Calculated properties

amorphous SiO2 with 4.1 OH per nm², reaction O-H* + HfCpCl3 → O-HfCl3* + CpH (HfCpCl3 = trichloro(cyclopentadienyl)hafnium) at a full inhibitor layer of (dimethylamino)trimethylsilane (bound by SiMe3(NMe2) + H* → SiC3H9* + C2H7N; 2.8 per nm²), 1.45 nm² cell / rev-vdW-DF2//r2SCAN+rVV10 (remark: not checked against measurements; a higher saddle may lie on the way; one patch of a glass that a learned potential made; the slab has a lower form) / transition-state energy (relative to the separated reactants): 2.44 eV / activation barrier (from the adsorbed state): 2.92 eV / shift of the transition-state energy by the inhibitor (inhibited less uninhibited surface, each at its best site): 2.27 eV
CH2CHCCH(ads) on hex. MoSi2(10-11) (Si-term.) / rev-vdW-DF2 / zero-point energy change on adsorption: 0.09 eV / net Bader charge on the adsorbate: -2.67 e / work function change on adsorption (one adsorbate per 1.07 nm²): -0.63 eV / highest harmonic wavenumber of the adsorbate: 3018 cm-1
peroxide O-O bond arising from self-trapping of holes (net charge +2) in amorphous In-Ga-Zn-O with [In]:[Ga]:[Zn] = 3:2:1, within a few Å of an O site at EV, initially d(O–Ga) = 1.80 Å, d(O–Zn) = 2.03 Å and d(O–In) = 2.11 Å / DD-PBE0 (remark: a learned potential made the glass; not checked against measurements, and a related check on crystals missed; one site in one model) / transition level below conduction band (+2/0): 2.07 eV / transition level above valence band (+2/0): 0.97 eV
F interstitial in amorphous In-Ga-Zn-O (In:Ga:Zn = 10:1:1), site where it relaxes to a fluoride ion in the -1 charge state, d(F–In) = 2.16, 2.23, 2.34 Å, EF = EC, μ_F = ½E(F2) / r2SCAN meta-GGA (remark: a learned potential made the glass; not checked against measurements; one site in one model) / formation energy (charge -1): -3.05 eV
pristine Rh(111), C atom (in C8H10O2Ru; bonded to 3 C and Ru; one of 2 alike) of the adsorbed product of the step Ru(dmbd)(CO)3 → Ru(dmbd)(CO)2* + CO* (dmbd = 2,3-dimethylbutadiene), coverage 1.01 × 10¹⁴ cm⁻² / r2SCAN ΔSCF on r2SCAN+rVV10 geometries (remark: not checked against measurements; the product may have lower forms; a charge-transfer final state, so the main line may lie higher) / core-level C 1s binding-energy shift (relative to C bonded to 3 C and Ru in gaseous Ru(dmbd)(CO)3, after adding the adsorbate-free surface's work function): -1.45 eV / final-state (screening) part of the C 1s shift (relative to C bonded to 3 C and Ru in gaseous Ru(dmbd)(CO)3, after adding the adsorbate-free surface's work function): -1.94 eV
an isolated pair of neutral Cd and In atoms, lowest electronic state found, relative to the separate atoms / scalar-relativistic r2SCAN (remark: not checked against measurements) / interaction energy (0.8 Å apart): 659.0 eV / interaction energy (0.9 Å apart): 415.6 eV / interaction energy (1 Å apart): 270.1 eV / interaction energy (1.1 Å apart): 178.2 eV / interaction energy (1.2 Å apart): 116.5 eV / interaction energy (1.3 Å apart): 75.47 eV
adsorbate-free GaN(10-10), etch step *GaCl + Cl2(g) → *GaCl-Cl + Cl (on 1 N) (Cl2 splitting its Cl-Cl bond; once the site has reacted with 1 Cl2), surface unit cell of 0.99 nm² / r2SCAN+rVV10 / zero-point correction to the adsorption energy before reaction: 0.02 eV
4H-carborundum, point defect Mn_Si, 4H polytype, charge -2, spin 5/2, on the hexagonal site of Si, about C3v symmetry, nucleus: Mn with 4 C at 2.06 to 2.07 Å, part of the defect and with the most spin / DD-PBE0 on HSE06 geometries (remark: not checked against measurements) / quadrupole coupling eQVzz/h of ⁵⁵Mn: 2.88 MHz
In-Ga-Zn oxide (amorphous, 2:1:1 metal atomic ratio), In atom (bonded to 5 O at 2.06 to 2.29 Å), no defects, quench #5 / r2SCAN meta-GGA (remark: such values missed their lab check, which had only other elements; a learned potential made the glass) / quadrupole coupling C_Q of ¹¹⁵In: -203 MHz / field-gradient asymmetry η: 0.33
the reaction SiCl2N(C(CH3)(NCH3))(CH3)* → SiClN(C(CH3)(NCH3))(CH3)* + Cl* on Si-terminated IrSi(011) (axes b < a < c) / r2SCAN+rVV10//rev-vdW-DF2 (remark: the same calculation in rev-vdW-DF2 missed its lab check) / activation barrier from the adsorbed reactant: 0.06 eV
isolated neutral Ag–Hg atom pair, lowest electronic state found, relative to the separated-atom limit / scalar-relativistic r2SCAN (remark: not checked against measurements) / interaction energy (2.6 Å apart): -0.373 eV
isolated slab with 6 metal-atom layers built from bulk P21/c Hf0.5Zr0.5O2 in the (100) orientation, Hf/Zr/Hf/Zr plane sequence, 1 O replaced per side per 27 Å² cell, with 2 Cl for every O removed / r2SCAN+rVV10 (remark: not checked against measurements) / mean bond length of O bound to 4 cations (at the surface): 2.20 Å / mean Bader charge of O bound to 4 cations (at the surface): -1.36 e
the gas-phase dissociative ionization e⁻ + NiCpH → NiCp + H⁺ + 2 e⁻ / ωB97M-V//ωB97X-D3(BJ) (remark: not checked against measurements) / thermochemical threshold energy at 0 K: 16.20 eV
gas-phase reaction Ti(SiMe3)Cl3 → TiCl3 + SiMe3 / a collision-limit estimate on ωB97M-V//PBE0-D3(BJ) (remark: not checked against measurements) / log10 of an upper bound on the high-pressure rate constant in s⁻¹ (200 °C): -0.7 / log10 of an upper bound on the high-pressure rate constant in s⁻¹ (300 °C): 2.8 / log10 of an upper bound on the high-pressure rate constant in s⁻¹ (400 °C): 5.2
HCHO adsorbate on a clean TiN(100) substrate, undissociated, 0.86 molecules/nm² / rev-vdW-DF2 / shortest bond from adsorbate O to surface Ti: 1.83 Å
elemental silicon, Al_Si–Cr_i pair, charge 0, spin 5/2, about C3v symmetry, nucleus: Si with 4 Si at 2.32 to 2.36 Å, 4.83 Å from the atom with the most spin, mean of 3 alike / r2SCAN on HSE06 geometries (remark: the isotropic part lacks core polarization) / isotropic ²⁹Si hyperfine coupling a: -5.83 MHz / axial ²⁹Si hyperfine coupling b (A∥ = a + 2b): -0.34 MHz